{"compound": "substitutional Nb on the W site next to S vacancy in freestanding 2H-WS₂ monolayer", "method": "HSE06", "stable defect charge q (E_F = midgap) [e]": -1, "q_max (stable charge states) [e]": 0.00, "most negative thermodynamically stable charge [e]": -1}
{"compound": "F_O in amorphous In-Ga-Zn-O (In:Ga:Zn = 4:1:1)", "system": "n-type limit (E_F at the CBM), ½F₂ and ½O₂ reservoirs, O site with pre-defect bonds to In of 2.05, 2.18, 2.26 and 2.46 Å", "method": "r2SCAN", "remark": "a learned potential made the glass; not checked against measurements; one site in one model", "energy of formation for charge state +1 [eV]": -1.81}
{"compound": "the aqueous cleavage of the Si-Si bond of SiH(OH)-SiH2 in the ring SiH(OH)(SiH2)3 (a cluster model of amorphous silicon) by HF2⁻", "system": "3 further explicit waters, etchant at 1 mol/L, associative path", "method": "B3LYP-D4/C-PCM", "remark": "this method missed its lab check", "G(top) − G(bottom) at 25 °C for the two points that set the ωB97M-V barrier [kJ mol⁻¹]": 58.4}
{"compound": "bromine-passivated Ge(100)-2×1 surface with one bromine atom on each dimer atom", "system": "etch step (*Ge)2GeBr2 + HF(g) → (*Ge)GeBr2F + *GeH (HF breaking the Ge-Ge back bond; once the site has reacted with 1 Br2), 1.28 nm² surface cell", "method": "rev-vdW-DF2//r²SCAN+rVV10", "remark": "r2SCAN+rVV10 missed its lab check on barriers; a barrierless path may exist; a higher saddle may lie on the way; includes the strain of a crowded layer; other bonds change too; the saddle covers only a later part of the step", "activation energy E_a with respect to the adsorbed reactant state [eV]": 0.71, "barrier height relative to the separated reactants [eV]": 0.52, "largest energy rise from any state to a later one on the reaction profile (overall barrier) [eV]": 0.71}
{"compound": "sinoite (disilicon dinitride oxide)", "system": "hydrogen interstitial, charge +1, C1 symmetry, local vibrational mode: the only one, mainly a stretch of N-H", "method": "RPBE at r²SCAN's lattice", "harmonic frequency [cm-1]": 3219}
{"compound": "reaction Rh(MeCp)* + O* → Rh(cyclo[C(CH2)CHCHCHCH])* + OH* on Rh(211)", "method": "optB88-vdW//rev-vdW-DF2", "remark": "this method puts whole depositions too far uphill", "reaction energy with each species adsorbed separately [eV]": -0.43}
{"compound": "SrRuO₃/t-PbTiO₃ (P4mm)/SrRuO₃ (001) junction with RuO₂-terminated electrodes at zero bias (short circuit)", "system": "17 cation layers, PbO-terminated, -2% biaxial strain, cubic perovskite SrRuO₃ strained to match the film, abrupt interfaces, single domain", "method": "TASK on r²SCAN+rVV10 geometries", "remark": "the same calculation in HSE06 missed its lab check; sensitive to spin; carriers spilled into the film in r2SCAN+rVV10, so barriers and fields reflect a pinned band edge, not the interface", "n-type Schottky barrier with polarisation pointing away from the interface [eV]": 1.87, "conduction-band offset from the electrode Fermi level (P toward the interface) [eV]": -0.27, "hole Schottky barrier height with polarization pointing away from the interface [eV]": 0.70, "E_F − E_V at the interface that the polarisation points towards [eV]": 2.84}
{"compound": "aluminum-doped o-HfO₂ (Pbcn), dopant content 6.25% of cation sites, compensating oxygen-vacancy content 1.56% of oxygen sites", "system": "on a (111) polar-phase template at +2% epitaxial strain, in its own energetically favored orientation, one Hf₃₀Al₂O₆₃ quasirandom configuration", "method": "r²SCAN+rVV10", "crystal volume per cation-sublattice site [Å³]": 35.30, "average biaxial film stress σ_f (compressive negative) [GPa]": 2.1}
{"compound": "AlMe2Cl adsorbed on bare NiSi(010), in the setting Pnma, whose b is the shortest axis", "system": "molecular adsorbate, areal density 0.89 nm⁻²", "method": "vdW-DF2", "remark": "not checked against measurements; the thin slab distorts; counts from the monomer, though the vapour can be largely dimers; the surface is metastable, as it has a lower form; at best metastable, as a reacted form is lower in r2SCAN+rVV10", "E_ad (negative values indicate attraction to the surface) [eV]": -0.64}
{"compound": "V_O with added N near the a-HfO₂/a-InGa₃Zn₂O₈ interface", "system": "z = 0.2 Å into amorphous HfO₂, with z = 0 at interface 1", "method": "r2SCAN", "remark": "one site in one model; one charge is only metastable; the glass itself may hold the carrier; includes a wider rearrangement of the stack; the same calculation in HSE06 missed its lab check", "+3/+2 trap level above the valence band edge of amorphous InGa₃Zn₂O₈ [eV]": 2.03, "+2/-1 trap level above the valence band edge of amorphous InGa₃Zn₂O₈ [eV]": 2.05}
{"compound": "SrAg₂", "space_group": "Imma", "system": "structure optimized with r2SCAN, axes chosen so that c > b > a", "method": "r²SCAN+SOC", "ballistic-limit conductance per cross-sectional area, current crossing the (001) plane [×10¹⁵ S/m²]": 0.395, "ballistic-limit conductance per cross-sectional area, current crossing the (100) plane [×10¹⁵ S/m²]": 0.427, "ballistic-limit conductance per cross-sectional area, current crossing the (010) plane [×10¹⁵ S/m²]": 0.336, "ballistic-limit conductance per cross-sectional area, current crossing the (110) plane [×10¹⁵ S/m²]": 0.433, "ballistic-limit conductance per cross-sectional area, current crossing the (101) plane [×10¹⁵ S/m²]": 0.427, "ballistic-limit conductance per cross-sectional area, current crossing the (011) plane [×10¹⁵ S/m²]": 0.370}
{"compound": "reaction W((CH3)3CN)2(N(CH3)2)* → W((CH3)3CN)2* + N(CH3)2* on W(110)", "method": "RPBE//rev-vdW-DF2", "remark": "this method puts whole depositions too far uphill", "reaction energy with each species adsorbed separately [eV]": -0.55}
{"compound": "gas-phase dissociation AuMe2(PMe3)⁺ → AuMe(PMe3)⁺ + CH3", "method": "ωB97M-V//ωB97X-D3(BJ)", "remark": "not checked against measurements", "dissociation energy D_0 [eV]": 2.10}
{"compound": "monoclinic HfO2", "space_group": "P21/c", "system": "Se on O's site, on the O site with 3 Hf neighbours at a mean 2.08 Å, net spin 0 μB at charge +2 and 1 μB at charge +1", "method": "DD-r²SCAN", "remark": "it has rearranged away from the named sites; a lower electronic state was found; one charge is never the lowest (negative U); the host also self-traps holes; such values missed their lab check", "PL band width W(0 K) for hole capture by the +1 state [eV]": 0.51}
{"compound": "clean Mo(110)", "system": "reaction MoO2Br2 → MoO2Br* + Br* at a full inhibitor layer of acetic acid (bound by AcOH → C2H3O* + O* + ½ H2; 3.9 per nm²), 1.54 nm² supercell", "method": "optB88-vdW//r²SCAN+rVV10", "remark": "not checked against measurements", "reaction energy to the adsorbed products, relative to the separated reactants [eV]": -2.05}
{"compound": "initially bare wurtzite ZnO(101̄0) after replacing 0.7 O per nm² by 2 Cl apiece", "system": "1.34 nm² surface cell", "method": "r²SCAN+rVV10", "mean Bader charge of added Cl bonded to 3 Zn [e]": -0.63, "mean Cl-Zn bond length for added Cl bonded to 3 Zn [Å]": 2.392}
{"compound": "pair of neutral P and Cl atoms in vacuum", "system": "different orbitals for different spins, lowest state found", "method": "scalar-relativistic Hartree-Fock", "remark": "unlike r2SCAN's", "net unpaired electron count at an internuclear distance of 0.15 Å": 2, "net unpaired electron count at an internuclear distance of 0.4 Å": 2, "net unpaired electron count at an internuclear distance of 0.45 Å": 2, "net unpaired electron count at an internuclear distance of 0.5 Å": 2, "net unpaired electron count at an internuclear distance of 0.6 Å": 2, "net unpaired electron count at an internuclear distance of 0.7 Å": 2}
{"compound": "amorphous multicomponent oxide with In, Ga and Zn cations in a mole ratio of 2:1:2", "system": "O atom (bonded to 1 In, 1 Ga and 1 Zn; 3.32 Å from the defect) at interstitial H (charge +1; as a hydroxyl; nearest metals Zn at 2.5 Å, Zn at 2.6 Å, In at 2.8 Å, Zn at 2.9 Å and Zn at 3.0 Å)", "method": "HSE06 on r²SCAN geometries", "remark": "such values missed their lab check; a learned potential made the glass", "C_Q(¹⁷O) [MHz]": 4.88}
{"compound": "oxygen vacancy (V_O) close to the interface between amorphous Al₂O₃ and amorphous InGaZnO₄", "system": "z = 2.4 Å into a-InGaZnO₄ (z = 0 at interface 1), bonding neighbors: 2 Ga, 1 Zn, E_F = 0 at the a-InGaZnO₄ VBM, O₂ molecules as chemical potential reference", "method": "r2SCAN", "remark": "one site in one model; not checked against measurements", "formation energy for a defect charge of +1 [eV]": 2.60, "formation energy for a defect charge of 0 [eV]": 4.06}
{"compound": "amorphous Al₂O₃ surface with OH at an areal density of 7.2 nm⁻²", "system": "C atom (bonded to H and 2 C; one of 4 alike) of intact adsorbed benzotriazole, 0.90 nm⁻² coverage", "method": "PBEsol ΔSCF on r²SCAN+rVV10 geometries", "remark": "its lab check passed, but had no case like this; one small patch, and a learned potential made the glass; the surface is metastable, as it has a lower form", "binding energy E_b of the carbon 1s level with respect to the vacuum level of the surface without adsorbates (calibrated to one measured line) [eV]": 290.60}
{"compound": "added Co atom in organosilicate glass (SiCOH), methyl-to-silicon ratio 2:3", "system": "charge state 0, ground-state site in each structural model, averaged over models", "method": "r²SCAN+rVV10 on r²SCAN geometries", "remark": "not checked against measurements; the glass is a bond-switching model", "formation energy with μ_Co = E(bulk Co) [eV]": 3.41, "solution energy relative to a free Co atom [eV]": -1.48}
{"compound": "indium gallium zinc oxide", "space_group": "P2/m", "system": "interstitial silver diffusion, with its cations ordered, path: the lowest for long-range travel along one line, charge +1", "method": "r2SCAN", "remark": "a rival form or path lies close; not checked against measurements", "diffusion barrier at -1.5% volume change under isotropic (hydrostatic) strain [eV]": 0.318, "hopping barrier for (001) biaxial strain of +2% [eV]": 0.123, "hopping barrier at ε = -1% under uniaxial stress σ ∥ [100] [eV]": 0.480}
{"compound": "amorphous In-Zn oxide (In:Zn = 1:5)", "system": "Zn atom (bonded to 4 O at 1.99 to 2.09 Å), defect-free, quenched sample 1", "method": "r²SCAN with semicore states", "remark": "such values missed their lab check; a learned potential made the glass", "⁶⁷Zn C_Q [MHz]": 30.6}
{"compound": "gaseous ZrCl3(SMe)", "system": "name: trichloro(methanethiolato)zirconium", "method": "ωB97M-V//ωB97X-D3(BJ)", "remark": "not checked against measurements", "vertical ionization potential [eV]": 9.81, "adiabatic ionisation potential (AIP) [eV]": 9.21, "vertical first electron affinity [eV]": 1.02, "adiabatic EA [eV]": 1.58, "vertical detachment energy of the anion [eV]": 2.01}
{"compound": "bare Cu(111)", "system": "reaction Ti(NMe2)4 → Ti(NMe2)3* + NMe2* (dissociative adsorption), 0.88 nm² cell", "method": "r²SCAN+rVV10", "remark": "crowded by its periodic images", "q_B(reacting Ti, TS) [e]": 1.91, "q_B(reacting N, TS) [e]": -1.11}
{"compound": "free-standing (101) slab of polar orthorhombic (Pca21) Hf₀.₅Zr₀.₅O₂ with 8 cation layers", "system": "polar axis: c, ordering: alternate Hf and Zr planes, cell area: 37 Å², adsorbed per face: 3 H₂O/cell, positive-to-negative face transfer: 1 H⁺/cell", "method": "r²SCAN+rVV10", "remark": "the same calculation in HSE06 missed its lab check; some molecules are loosely bound and turn easily; sensitive to the arrangement of H; the k-mesh can miss a band edge", "ionisation energy from the bulk band edge (polarisation's positive face) [eV]": 5.52, "depth of the bulk valence band maximum below the vacuum level of the negative polar face [eV]": 5.93}
{"compound": "wurtzite-structure Al₀.₈₃Sc₀.₁₇N with 8.33% of its cation sites occupied by Gd", "system": "unstressed, disorder represented by a single Al₃₆Sc₈Gd₄N₄₈ quasirandom cell", "method": "PBEsol", "remark": "not checked against measurements", "lattice constant a [Å]": 3.253, "lattice parameter c [Å]": 5.041}
{"compound": "amorphous multicomponent oxide with In, Ga and Zn cations in a mole ratio of 4:2:3", "system": "O atom (bonded to 3 In; to 4 In without the defect; 2.87 Å from the defect) at an O vacancy (charge +2; the missing O was bonded to 2 In and 2 Zn; nearest metals In at 2.2 Å, Zn at 2.3 Å, Zn at 2.4 Å, In at 2.5 Å and In at 3.4 Å)", "method": "LAK on r²SCAN geometries", "remark": "such values missed their lab check; a learned potential made the glass", "C_Q(¹⁷O) [MHz]": 3.74}
{"compound": "titanium", "space_group": "P6₃/mmc", "system": "H–vacancy complex, H adjacent to 5 Ti", "method": "r2SCAN", "binding energy E_b between the vacancy and the H interstitial (zero-point vibrations omitted, positive if binding is favourable) [eV]": 0.28, "interstitial H–vacancy binding energy including zero-point energy (positive = attractive) [eV]": 0.27}
{"compound": "the reaction Ti(NH2)CpCl3* → TiCpCl3* + NH2* on N/Ti-terminated TiN(100)", "method": "harmonic transition-state theory on rev-vdW-DF2", "remark": "this method missed its lab check on barriers", "base-10 logarithm of the forward reaction rate constant in s⁻¹ at 200 °C": -1.1, "base-10 logarithm of the forward reaction rate constant in s⁻¹ at 300 °C": 1.4, "base-10 logarithm of the forward reaction rate constant in s⁻¹ at 400 °C": 3.2, "log10 of the reverse rate coefficient in s⁻¹ per surface site at 300 °C, for unit coverages of the reacting species": 9.6}
{"compound": "reaction Sc(CH3CH(CH2)CH3)Cl2* → Sc(CH3C(CH2)CH3)Cl2* + H* on Al/Sc-terminated Al3Sc(111)", "method": "rev-vdW-DF2", "remark": "this method puts whole depositions too far uphill", "reaction energy with each species adsorbed separately [eV]": -0.10}
{"compound": "perovskite SrTiO₃:La,Al (1 La_Sr + 1 Al_Ti per 4 f.u.)", "system": "lowest-energy arrangement considered, +3% biaxial epitaxial strain, (001) film, SG P1", "method": "r²SCAN+rVV10", "remark": "not checked against measurements; for one orientation of the dopants", "⟨Sr–X⟩ bond length [Å]": 2.748, "shortest Sr–ligand distance [Å]": 2.595, "effective CN of Sr atoms": 11.2, "maximum Sr displacement from the ideal position [Å]": 0.10, "⟨La–X⟩ bond length [Å]": 2.674, "shortest La–ligand distance [Å]": 2.518}